hexagonal LiSc2MgTi2B12 [P6mm] / r2SCAN meta-GGA / density 3.46 g/cm^3 / cohesive energy Ec 5.97 eV per atom / electronic density of states at the Fermi level N(EF) 0.23 per eV per atom
monoclinic RbBiO2 [C2/c] / r2SCAN meta-GGA / density 6.34 g/cm^3 / energy relative to the most stable decomposition products -27 meV atom⁻¹ / cohesive energy Ec 3.64 eV per atom
orthorhombic cupric chromate [Cmcm] / r²SCAN+U / density 4.23 g/cm^3 / energy relative to the most stable decomposition products -36 meV atom⁻¹
orthorhombic In2Ga3O6N [Imm2] / r2SCAN meta-GGA / density 5.94 g/cm^3 / energy relative to the most stable decomposition products 70 meV atom⁻¹ / cohesive energy Ec 4.61 eV per atom
cubic Tm8CAs6 [Fm-3m] / r2SCAN meta-GGA / density 8.42 g/cm^3 / energy relative to the most stable decomposition products 55 meV atom⁻¹ / electronic density of states at the Fermi level N(EF) 0.27 per eV per atom
hexagonal CuBe2CoO4 [P63/mmc] / r²SCAN+U / density 5.11 g/cm^3 / energy relative to the most stable decomposition products 18 meV atom⁻¹
tetragonal Ga3Al [P42/mnm] / r2SCAN meta-GGA / density 4.79 g/cm^3 / energy relative to the most stable decomposition products 218 meV atom⁻¹ / cohesive energy Ec 2.81 eV per atom / electronic density of states at the Fermi level N(EF) 0.37 per eV per atom
orthorhombic PbSn5O12 [Cmmm] / r²SCAN+rVV10 / density 7.45 g/cm^3 / energy relative to the most stable decomposition products 7 meV atom⁻¹ / cohesive energy Ec 4.83 eV per atom